{"compound": "Pm-3m Ti3AlC(111) on R-3m Ba3As2O8(0001)", "method": "r2SCAN+rVV10", "remark": "this method failed a lab check: work of separation", "work of separation [J/m²]": 2.47}
{"compound": "BN(110) (F-43m)/PbF4(001) (I4/mmm)", "method": "r2SCAN+rVV10", "work of separation [J/m²]": 1.18, "shortest distance across [Å]": 1.39, "interface dipole [eV]": -1.89}
{"compound": "Zr(10-10) (P63/mmc)/InNbO4(010) (P2/c)", "method": "r2SCAN+rVV10", "remark": "this method failed a lab check: work of separation", "work of separation [J/m²]": 3.26}
{"compound": "PdAs2(110) (Pa-3)/Ni3N(10-11) (P6322)", "method": "r2SCAN+rVV10", "work of separation [J/m²]": 3.22, "shortest distance across [Å]": 2.27, "contact potential [eV]": 0.33}